Calculated properties

C9H6FNO3S [P-1] by r2SCAN+rVV10 → mean Bader basin volume V_Bader of C 10.4 Å^3, mean Bader basin volume V_Bader of H 6.2 Å^3, mean Bader basin volume V_Bader of O 16.6 Å^3, mean Bader basin volume V_Bader of N 14.8 Å^3, mean Bader basin volume V_Bader of S 5.5 Å^3, mean Bader basin volume V_Bader of F 14.8 Å^3